We ran r2SCAN+rVV10 on the (001) face of cubic YPo (No. 225) (12.5 Å thin film) and found that its electronic DOS in a window of about ±0.2 eV centered on the Fermi energy is 0.625 states/eV per atom.